Calculated properties

Formula  Space group  Theory  Result
tetragonal Pd2MnNb  P4/mmm  DFT (r2SCAN)  resistivity–mean free path product along the worst axis 17.3 ×10⁻¹⁶ Ω m²; transport spin polarisation -54 %
orthorhombic Au6Cu6Y  Immm  DFT (r2SCAN)  resistivity–mean free path product along the worst axis 16.8 ×10⁻¹⁶ Ω m²
hexagonal Zn3CuPt2Hf3  P-62m  DFT (r2SCAN)  resistivity–mean free path product along the worst axis 33.1 ×10⁻¹⁶ Ω m²
monoclinic CoV2Ti8  C2/m  DFT (r2SCAN)  resistivity–mean free path product along the worst axis 24.7 ×10⁻¹⁶ Ω m²
tetragonal Zn6CaSi2  P4/mmm  DFT (r2SCAN)  resistivity–mean free path product along the worst axis 16.0 ×10⁻¹⁶ Ω m²
trigonal Zn2Au4Mg2Ba3  P-3m1  DFT (r2SCAN)  resistivity–mean free path product along the worst axis 29.0 ×10⁻¹⁶ Ω m²
orthorhombic GaScGe  Cmmm  DFT (r2SCAN)  resistivity–mean free path product along the worst axis 13.6 ×10⁻¹⁶ Ω m²
tetragonal Ba4GeBi4  P4_2/nmc  r2SCAN+rVV10  resistivity–mean free path product along the worst axis 610 ×10⁻¹⁶ Ω m²
tetragonal NiMnScSi2  I-4m2  DFT (r2SCAN)  resistivity–mean free path product along the worst axis 35.8 ×10⁻¹⁶ Ω m²
BaPd3Ga  Cm  DFT (r2SCAN)  resistivity–mean free path product along the worst axis 27.2 ×10⁻¹⁶ Ω m²
Ca6Ga5Al  Cmmm  DFT (r2SCAN)  resistivity–mean free path product along the worst axis 13.7 ×10⁻¹⁶ Ω m²
tetragonal Zn6PdBa  P4/mmm  DFT (r2SCAN)  resistivity–mean free path product along the worst axis 22.0 ×10⁻¹⁶ Ω m²
rhombohedral GaIn2Pd4Y  R-3m  DFT (r2SCAN)  resistivity–mean free path product along the worst axis 14.4 ×10⁻¹⁶ Ω m²
orthorhombic NiBaAs2  Cmcm  DFT (r2SCAN)  resistivity–mean free path product along the worst axis 60.6 ×10⁻¹⁶ Ω m²
orthorhombic AlCo2Ca2C  Immm  DFT (r2SCAN)  resistivity–mean free path product along the worst axis 147 ×10⁻¹⁶ Ω m²
tetragonal Cu4Pd15Rh  P4/mmm  DFT (r2SCAN)  resistivity–mean free path product along the worst axis 11.0 ×10⁻¹⁶ Ω m²; transport spin polarisation 29 %